Q: What does DFT (r2SCAN) give for an O(Ge) center in zinc-blende GeSi (F-43m, #216) (ordered model, neutral, O relaxed off the site, like an interstitial beside a vacancy)?
A: The displacement of O from the lattice site is 1.17 Å.